Calculated properties

C8H5N4NaO4 (No. 2), conduction electrons by HSE06 + SOC (remark: The electrons are so heavy that they may hop rather than move in bands, which the calculation assumes) => maximum S²σ/τ at 300 K 4.5 ×10¹⁰ W/(m K² s), maximum S²σ/τ at 600 K 5.9 ×10¹⁰ W/(m K² s), maximum S²σ/τ at 900 K 5.5 ×10¹⁰ W/(m K² s)
orthorhombic perovskite bismuth indate (No. 33), holes by r2SCAN + SOC => 900 K Seebeck coefficient when doped to 1e+18 carriers per cubic centimeter 840 uV/K, 900 K Seebeck coefficient when doped to 1e+19 carriers per cubic centimeter 642 uV/K, 900 K Seebeck coefficient when doped to 1e+20 carriers per cubic centimeter 443 uV/K, 900 K Seebeck coefficient when doped to 1e+21 carriers per cubic centimeter 243 uV/K